DFT results

Calculations on Y/GaS monolayer with one upper-face S monovacancy (one Y atom, no substrate) (at the transition state for passing through) with r²SCAN+rVV10 (remark: the highest hop lies on one face, not in the crossing) yield a z coordinate relative to the sheet's mid-plane of -4.00 Å, a Bader charge of Y of 1.49 e, a Hirshfeld-partitioned spin magnetization on Y of 0.81 μB, a net spin moment of 1 μB, a shortest Y-S distance of 2.55 Å and a shortest Y-Ga distance of 3.18 Å.
Calculations on Ru adatom on free-standing 1L 1H-WSe2 with one V_W point defect (at the transition state for passing through) with r²SCAN+rVV10 (remark: the saddle is unconfirmed) yield a z coordinate relative to the sheet's mid-plane of 2.24 Å, a Bader charge of Ru of 0.36 e, a Hirshfeld-partitioned spin magnetization on Ru of 1.26 μB, a net spin moment of 2 μB, a shortest Ru-Se distance of 2.29 Å and a deformation energy of the sheet of 0.72 eV.
Calculations on one Ar atom on free-standing monolayer h-BN with a ten-atom hole (two fused rings) whose 8 rim atoms each carry one H (the relaxed defect's two sides differ, and one is called the upper, in its physisorption well on the upper side) with r²SCAN+rVV10 yield a height above the sheet's mid-plane of 2.17 Å, a distance to the defect center projected onto the sheet plane of 0.45 Å, a Bader charge on Ar of -0.01 e, a shortest distance between the guest Ar and the H atoms of the sheet of 3.06 Å, a shortest distance between the guest Ar and the N atoms of the sheet of 3.63 Å and a maximum atomic displacement Δr_max within the membrane of 0.19 Å.
Calculations on an individual C atom on a suspended single-layer h-BN membrane with an isolated nitrogen monovacancy (the relaxed defect's two sides differ, and one is called the upper, where it lands from above) with r²SCAN+rVV10 yield a height above the sheet's mid-plane of 0.07 Å, a Bader charge on C of -2.13 e, a magnetic moment in the PAW sphere of C of 0.31 μB, a shortest distance between the guest C and the B atoms of the sheet of 1.50 Å, a maximum atomic displacement Δr_max within the membrane of 0.47 Å and a total magnetic moment of 1 μB.
With r²SCAN+rVV10, we obtain for 1H-WS2 monolayer, free-standing, with two side-by-side S vacancies in the upper S plane and one Li atom (where it lands from above) (remark: this method missed its lab check) a z coordinate relative to the sheet's mid-plane of 2.43 Å.
With r²SCAN+rVV10, we obtain for one Na atom on free-standing monolayer 1T-SnS2 with one S vacancy in the upper face (where it lands from below) (remark: this method missed its lab check) a z coordinate relative to the sheet's mid-plane of -3.44 Å.
With r²SCAN+rVV10, we obtain for one cobalt atom on a suspended hexagonal BN single layer with one nitrogen monovacancy (at the transition state for passing through) a z coordinate relative to the sheet's mid-plane of -0.27 Å, a Bader charge of Co of -0.89 e, a Hirshfeld-partitioned spin magnetization on Co of 0.00 μB, a net spin moment of 0 μB, a shortest Co-B distance of 1.73 Å and a deformation energy of the sheet of 3.11 eV.
With r²SCAN+rVV10, we obtain for single K atom on freestanding monolayer 1H-MoTe2 with an O_Te substitutional defect in the upper face (where it lands from above) (remark: this method missed its lab check) a z coordinate relative to the sheet's mid-plane of 3.60 Å.
Calculations on single K atom on freestanding monolayer 1H-MoSe2 with an O_Se substitutional defect in the upper face (where it lands from above) with r²SCAN+rVV10 (remark: this method missed its lab check) yield a z coordinate relative to the sheet's mid-plane of 3.55 Å.
With r²SCAN+rVV10, we obtain for one Zr atom on free-standing monolayer 1H-MoS2 with two neighbouring S vacancies in the upper face (where it lands from above) (remark: this method missed its lab check) a z coordinate relative to the sheet's mid-plane of 2.03 Å.
Calculations on isolated Ni atom on defective free-standing ML 1T-HfS2 (one V_S, upper S sublayer) (where it lands from below) with r²SCAN+rVV10 (remark: this method missed its lab check) yield a z coordinate relative to the sheet's mid-plane of -1.30 Å.
Calculations on one Li atom on free-standing monolayer 1H-MoS2 with one S vacancy in the upper face (where it lands from below) with r²SCAN+rVV10 (remark: this method missed its lab check) yield a z coordinate relative to the sheet's mid-plane of -3.03 Å.
With r²SCAN+rVV10, we obtain for one Ir atom on free-standing monolayer 1H-MoS2 with a vacancy of one Mo and three of its S neighbours (cut from the upper face) (where it lands from above) (remark: this method missed its lab check) a z coordinate relative to the sheet's mid-plane of -0.07 Å.
Calculations on Na adatom on a free-standing 1H-NbS2 monolayer containing a single top-layer S vacancy (where it lands from below) with rev-vdW-DF2 (remark: the same calculation in r2SCAN+rVV10 missed its lab check) yield a z coordinate relative to the sheet's mid-plane of -3.38 Å.
Calculations on one Au atom on free-standing monolayer 1H-MoS2 with one S vacancy in the upper face, at 2% biaxial tension (at the transition state for passing through) with r²SCAN+rVV10 yield a z coordinate relative to the sheet's mid-plane of -2.16 Å, a Bader charge of Au of 0.10 e, a Hirshfeld-partitioned spin magnetization on Au of 0.02 μB, a net spin moment of 1 μB, a shortest Au-S distance of 2.22 Å and a shortest Au-Mo distance of 2.61 Å.
Calculations on a single W atom on free-standing 1L 1H-MoS2 with one S vacancy in the upper face at ε = +6% (biaxial tension) (where it lands from below) with r²SCAN+rVV10 (remark: this method missed its lab check) yield a z coordinate relative to the sheet's mid-plane of -1.10 Å.
Calculations on Pt adatom on a free-standing 1H-MoTe2 monolayer containing a single top-layer Te vacancy (where it lands from above) with r²SCAN+rVV10 (remark: this method missed its lab check) yield a z coordinate relative to the sheet's mid-plane of 1.53 Å.
With r²SCAN+rVV10, we obtain for single Ca atom on freestanding monolayer 1H-MoS2 with an O_S substitutional defect in the upper face (where it lands from above) (remark: this method missed its lab check) a z coordinate relative to the sheet's mid-plane of 2.90 Å.
With r²SCAN+rVV10, we obtain for isolated Pd atom on defective free-standing ML 1T-SnS2 (one V_S, upper S sublayer) (at its deepest site) a z coordinate relative to the sheet's mid-plane of -0.69 Å, a Bader charge of Pd of -0.14 e, a Hirshfeld-partitioned spin magnetization on Pd of 0.00 μB, a net spin moment of 0 μB, a shortest Pd-S distance of 2.48 Å and a shortest Pd-Sn distance of 2.49 Å.
Calculations on one Mg atom on free-standing monolayer 1T-SnS2 with one S vacancy in the upper face (where it lands from above) with r²SCAN+rVV10 (remark: this method missed its lab check) yield a z coordinate relative to the sheet's mid-plane of 2.21 Å.
Calculations on Pb single atom on defective free-standing 1H-MoS2 monolayer with a four-atom vacancy (1 Mo + 3 neighbouring S) cut from the upper side (at the transition state for passing through) with r²SCAN+rVV10 yield a z coordinate relative to the sheet's mid-plane of -0.79 Å, a Bader charge of Pb of 0.57 e, a Hirshfeld-partitioned spin magnetization on Pb of 0.00 μB, a net spin moment of 0 μB, a shortest Pb-S distance of 2.52 Å and a shortest Pb-Mo distance of 2.79 Å.
Calculations on 1H-WS2 monolayer, free-standing, with two side-by-side S vacancies in the upper S plane and one K atom (at the transition state for passing through) with r²SCAN+rVV10 yield a z coordinate relative to the sheet's mid-plane of 0.56 Å, a Bader charge of K of 0.64 e, a Hirshfeld-partitioned spin magnetization on K of 0.06 μB, a net spin moment of 1 μB, a shortest K-W distance of 2.50 Å and a shortest K-S distance of 2.68 Å.
With r²SCAN+rVV10, we obtain for isolated In atom on defective free-standing ML 1T-SnS2 (one V_S, upper S sublayer) (at the transition state for passing through) a z coordinate relative to the sheet's mid-plane of 0.07 Å, a Bader charge of In of 0.68 e, a Hirshfeld-partitioned spin magnetization on In of 0.01 μB, a net spin moment of 1 μB, a shortest In-S distance of 2.47 Å and a shortest In-Sn distance of 2.67 Å.
Calculations on one Ti atom on free-standing monolayer 1H-WSe2 with one Se vacancy in the upper face (where it lands from above) with r²SCAN+rVV10 (remark: this method missed its lab check) yield a z coordinate relative to the sheet's mid-plane of 1.88 Å.
Calculations on one Au atom on free-standing monolayer h-BN with a 21.8° tilt boundary of pentagons and heptagons, with B-B bonds (at the transition state for passing through) with r²SCAN+rVV10 yield a z coordinate relative to the sheet's mid-plane of -0.52 Å, a Bader charge of Au of -0.38 e, a Hirshfeld-partitioned spin magnetization on Au of 0.24 μB, a net spin moment of 1 μB, a shortest Au-B distance of 2.00 Å and a shortest Au-N distance of 2.04 Å.
With r²SCAN+rVV10, we obtain for isolated Mg atom on defective free-standing ML 1T-PtSe2 (one V_Se, upper Se sublayer) (at the transition state for passing through) a z coordinate relative to the sheet's mid-plane of -0.58 Å, a Bader charge of Mg of 1.62 e, a Hirshfeld-partitioned spin magnetization on Mg of 0.00 μB, a net spin moment of 0 μB, a shortest Mg-Pt distance of 2.47 Å and a shortest Mg-Se distance of 2.52 Å.
With r²SCAN+rVV10, we obtain for a single Ni atom on free-standing 1L 1H-MoS2 with one S vacancy in the upper face at ε = +6% (biaxial tension) (where it lands from above) (remark: this method missed its lab check) a z coordinate relative to the sheet's mid-plane of 1.50 Å.
Calculations on one Mn atom on free-standing monolayer h-BN with a 21.8° tilt boundary of pentagons and heptagons, with N-N bonds (at the transition state for passing through) with r²SCAN+rVV10 yield a z coordinate relative to the sheet's mid-plane of 2.04 Å, a Bader charge of Mn of 0.46 e, a Hirshfeld-partitioned spin magnetization on Mn of 5.17 μB, a net spin moment of 5 μB, a shortest Mn-N distance of 2.03 Å and a deformation energy of the sheet of 1.16 eV.
Calculations on one carbon atom on suspended monolayer 1H-WS2 with a single top-side sulfur vacancy (where it lands from below) with r²SCAN+rVV10 (remark: bonds of the sheet break open) yield a height above the sheet's mid-plane of -1.38 Å, a Bader charge on C of -0.54 e, a magnetic moment in the PAW sphere of C of 0.00 μB, a shortest distance between the guest C and the S atoms of the sheet of 1.79 Å, a shortest distance between the guest C and the W atoms of the sheet of 2.00 Å and a maximum atomic displacement Δr_max within the membrane of 0.72 Å.
With r²SCAN+rVV10, we obtain for Ir/GaS monolayer with one upper-face S monovacancy (one Ir atom, no substrate) (where it lands from above) (remark: this method missed its lab check) a z coordinate relative to the sheet's mid-plane of 2.36 Å.
Calculations on isolated Nb atom on defective free-standing ML 1T-PtSe2 (one V_Se, upper Se sublayer) (where it lands from above) with r²SCAN+rVV10 (remark: this method missed its lab check) yield a z coordinate relative to the sheet's mid-plane of 1.11 Å.
With r²SCAN+rVV10, we obtain for one Mo atom on suspended single-layer h-BN with a 21.8° tilt GB made of 5-7 rings, B-B bonded (where it lands from above) (remark: this method missed its lab check) a z coordinate relative to the sheet's mid-plane of 2.59 Å.